DFT results

| crystal | symmetry | system | theory | remark | result |
|---|---|---|---|---|---|
| wurtzite AlN | P6₃mc | strontium-on-aluminum substitution, defects of charge -1 at 1×10²⁰ cm⁻³, no scattering by free electrons or holes, mean over crystal directions | r2SCAN + T-matrix and Boltzmann transport | this method missed its lab check on dopants that give free carriers; the defect's scattering is probably a little low | lattice thermal conductivity (T = 300 K, boundary mean free path Λ_b = 20 nm) 27.2 W/(m K); lattice thermal conductivity (T = 300 K, boundary mean free path Λ_b = 100 nm) 53.3 W/(m K); lattice thermal conductivity (T = 300 K, boundary mean free path Λ_b = 1000 nm) 77.7 W/(m K) |
| SiH3(NMe2) adsorbed on W(110), with half a layer of O in threefold hollows (2×1) | - | coverage 0.88 per nm², intact | r2SCAN+rVV10 | not checked against measurements; partly dissociated, with a bond stretched by over 18%; at best metastable, as a reacted form is lower in r2SCAN+rVV10 | adsorption energy (negative if bound) -1.66 eV |
| amorphous HfO₂ with 6.7 OH per 100 Å² of surface | - | reaction [C5H7O2]* + Hf(NEtMe)4 → NEtMe* + [C5H7O2]Hf(NEtMe)3* (Hf(NEtMe)4 = tetrakis(ethylmethylamido)hafnium) at a full inhibitor layer of acetylacetone (enol) (bound by Hacac + OH* → C5H7O2* + H2O; 3.3 per nm²), 1.19 nm² periodic slab, gas held at 10 Pa | transition-state theory on rev-vdW-DF2//r2SCAN+rVV10 | not checked against measurements; a higher saddle may lie on the way; a product has no bond to the surface, and might desorb; an unconfirmed saddle; crowded by its periodic images; one patch of a glass that a learned potential made; with estimated vibrations | log₁₀ of the net reaction rate per surface site (s⁻¹) at 150 °C, side reactions ignored -30.7; log₁₀ of the net reaction rate per surface site (s⁻¹) at 250 °C, side reactions ignored -26.2; log₁₀ of the net reaction rate per surface site (s⁻¹) at 350 °C, side reactions ignored -23.1 |
| SiO₂ on a Si(110) substrate | - | Si dangling bond (backed by three Si, a centre of the Pb family) with added H near the interface, depth in Si = 0.9 Å, relative to interface 2 | HISS | one site in one model; shallow levels aren't counted; a lower structure may be missing | charge state of lowest formation energy over the whole Si band gap 0.00 e |
| Cd–I pair (neutral atoms, isolated) | - | lowest state found, referenced to the free atoms | scalar-relativistic PBE0 | not checked against measurements | V(r = 1.4 Å) 51.49 eV; V(r = 1.5 Å) 34.07 eV; V(r = 1.6 Å) 22.47 eV; V(r = 1.8 Å) 9.262 eV; V(r = 2 Å) 3.070 eV; V(r = 2.2 Å) 0.229 eV |
| the gas-phase oxidative addition WCp2 + SiH4 → WH(SiH3)Cp2 | - | - | ωB97X-D3(BJ) | - | transition-state entropy at 298 K and 1 bar (relative to the separated reactants, triplet path) -155.7 J/(mol K); zero-point contribution to the transition-state enthalpy (relative to the separated reactants, triplet path) 7.9 kJ/mol |
| WN | Pm-3m | interstitial cobalt diffusion | HSE06 on r2SCAN geometries | a hybrid on so coarse a k-mesh is unreliable in a metal | Co magnetic moment at the saddle point 1.89 μ_B |
| diamond cubic Si | - | defect pair of substitutional zinc and substitutional gallium, charge 0, spin 1/2, about Cs symmetry, nucleus: Si with 3 Si at 2.34 to 2.37 Å and 1 Ga at 2.38 Å, 4.53 Å from the atom with the most spin, mean of 2 alike | DD-PBE0 on HSE06 geometries | probably depends on the cell's size | ∫(ρ↑ − ρ↓) dV over the atom's Voronoi cell 0.018 electrons |
| Ti-doped polar orthorhombic HfO₂ (Pca2₁) with Ti on 6.25% of cation sites | - | at zero stress, one Hf₃₀Ti₂O₆₄ SQS realization, spatially uniform switching, roles of polar and spacer layers exchanged | HSE06 on r2SCAN+rVV10 geometries | - | theoretical band gap E_g (at the transition state) 5.1 eV |
| loss of Cl⁻ from ReO₃Cl on gas-phase electron attachment to leave neutral ReO₃ | - | - | r2SCAN-D4//ωB97X-D3(BJ) | not checked against measurements | thermochemical threshold E_th(0 K) 0.82 eV |
| oxygen vacancy (V_O) in amorphous indium gallium zinc oxide with In:Ga:Zn = 1:4:1 | - | 174-atom model no. 7 | DD-PBE0 | a learned potential made the glass; not checked against measurements | percolation barrier for migration, referenced to the deepest site, charge +2 1.67 eV |
| hydroxylated monoclinic ZrO₂(-111) with 4.5 bridging OH/nm² | - | reaction O-H* + ZrCp(NMe2)3 → O-Zr(C5H5)(NMe2)2* + HNMe2 (first ligand exchange), in-plane supercell area 1.33 nm² | HSE06-D3(BJ)//r2SCAN+rVV10 | not checked against measurements; a more strongly bound state lies off this path | ΔE_ads before reaction (negative if bound) -1.61 eV |
| rock-salt Al₀.₇₅Sc₀.₂₅N co-doped with 2.08 at.% Ca and 2.08 at.% Hf (cation basis) | - | unstressed, disorder represented by a single Al₃₄Sc₁₂HfCaN₄₈ quasirandom cell | r2SCAN+rVV10 | - | effective coordination number around Hf 5.9; average bond length l_av of Hf 2.134 angstrom; effective coordination number around N 5.8; average bond length l_av of N 2.089 angstrom |
| the gas-phase dissociative ionization e⁻ + Co(CO)(NO)(N2) → Co(NO)(N2)⁺ + CO + 2 e⁻ | - | - | ωB97M-V//ωB97X-D3(BJ) | not checked against measurements; spin-contaminated | thermochemical threshold E_th(0 K) 8.17 eV |
| aqueous reaction Si(NH₂)₂F-NHSiH₃ + HF + H₃PO₄ (Si–N cleavage, silicon nitride cluster model) | - | 1 M pre-complexed etchant, +3 explicit H2O, associative route | ωB97M-V/SMD//B3LYP-D4 | this method missed its lab check | electronic energy of the reactant complex relative to the isolated reactants -67.2 kJ/mol; electronic energy of the first transition state (Si-F bond formation) relative to the separated reactants -54.7 kJ/mol; electronic energy of formation of the first intermediate (adduct) from the isolated reactants -129.5 kJ/mol; TS2 electronic energy (H transfer, vs. free reactants) -126.8 kJ/mol; ΔE_elec of INT2 (adduct) vs. separated reactants -149.6 kJ/mol; electronic energy of transition state 3, where the silicon–oxygen bond forms, relative to infinitely separated reactants -133.5 kJ/mol |
| Si₀.₅Ge₀.₅(100)(2×1) at 1 ML Cl coverage (one Cl on each dimer atom) | - | SiH4 adsorbed, in-plane cell area 1.22 nm² | r2SCAN+rVV10 | one random arrangement of the alloy | change in surface dipole moment per simulation cell upon adsorption (positive when its positive end faces outward) -0.01 e Å; ZPVE contribution to the adsorption energy 0.02 eV; entropy of adsorption in the harmonic approximation at 250 °C and 1 bar -88 J/(mol K) |